crystal, symmetry, method, remark, net magnetization [μB per atom]
Ba2MnTcO6, Fm-3m, DFT-r2SCAN, -, 0.06
Mn3PbN, "Pm-3m, cubic", DFT-r2SCAN, -, 0.75
Lu3CrO6, "R-3, rhombohedral", r²SCAN+U, the magnetic order is undecided, 0.30
Ca2SbI, R-3m, r²SCAN+rVV10, -, 0.00
SrPb4S5, R-3m, r²SCAN+rVV10, -, 0.00
AcThS3, Pnma, r²SCAN+rVV10, -, 0.00
PtCOCl2, "P21/c, monoclinic", r²SCAN+D4, -, 0.00
Mn4FePt, "Cmmm, orthorhombic", DFT-r2SCAN, -, 0.00